Computed values

DFT-r2SCAN predicts that a Sb substitutional on Y (Sb(Y)) in AlB2-type yttrium diboride [P6/mmm, No. 191] (1 out of 18) has a substitution energy of 3.48 eV.